Simulation summary

According to r²SCAN, the (110) face of Ba₂PtH₆ [Cmce] (8.2-Å-thick slab) has an electron affinity of 1.49 eV.
At the HSE level, IF₃ [Cmc2₁] shows a calculated band gap of 3.25 eV.
According to rev-vdW-DF2, a neutral selenium vacancy in Hf₃S₅Se [P3m1] (36-atom supercell) (remark: doubtful: the moment doesn't fit the electron count, so bands are partly filled on this k-mesh) has a M_tot per cell of 1.219 μB and a max. atomic spin moment m_s of 0.160 μB.
At the GGA-PBEsol level, RuNiAl₂ [P4/mmm] shows a formation energy of -0.69 eV atom⁻¹.
At the HSE06@PBE level, nitrogen substituting for oxygen (next to 2 Hf and 1 Sn) in HfSnO₄ [I4₁md] (12.5% N doping) shows a calculated occupied-unoccupied gap of 2.258 eV, a M_tot per cell of 1 μB and a max. atomic spin moment m_s of 0.283 μB.
At the RPBE level, the (010) face of orthorhombic W₂C (6.0-Å-thick slab) shows a calculated band gap of 0.00 eV. Experiment gives bulk W2C (orthorhombic, Pbcn) a band gap of 0 eV (metallic, no gap).
At the GGA-PBEsol level, neutral hydrogen in an interstitial position in ordered Sn₀.₂Si₀.₈C [R3m] (40-atom supercell) shows a greatest distance moved by any host atom of 0.268 Å.
According to PET-OMat-S (machine-learned potential), perovskite BaZrS₃ has a mean atomic volume of 25.4 A^3/atom.
At the DFT-LDA level, a (11-20) film of YAlO3 (about 11 Å thick (on the ordered crystal's own axes), with S for the outermost O) shows an ionisation energy of 7.37 eV.
According to PW91, the (100) surface of AgCuAu2Sn2 [Immm] (8.1 Å film) has a work function of 4.23 eV.
At the GGA-PBEsol level, Ba2Sr2Zr2SnPbO12 [P-4m2] shows a formation energy of -2.73 eV atom⁻¹.
According to GGA-PBEsol, a neutral Zn vacancy (site 2 of 4) in MgZn4O5 [R3m] (30-atom cell) has a mean radial displacement of the defect's first coordination shell (positive outward) of 0.210 Å and a greatest distance moved by any host atom of 0.228 Å.
According to GGA-PBEsol, the (010) face of β-TaNO (5.0-Å-thick slab) has an ionisation energy of 3.25 eV.
According to PET-OMat-S (machine-learned potential), Hf3Si3N8 [R3] has an elastic stiffness constant C44 of 85.22 GPa, a ν (Hill average) of 0.292, a polycrystalline longitudinal sound velocity of 6.016 km/s, an isotropic aggregate V_S of 3.262 km/s and a Θ_D (elastic) of 475.3 K.
At the GGA-PBEsol level, the (010) face of TiW₄ [Fmmm] (4.5-Å-thick slab) shows a surface energy σ of 3.27 J/m2.
At the PBE+D3(BJ) level, TiPtSe₄ [C2/m] shows a mean atomic volume of 20.8 A^3/atom.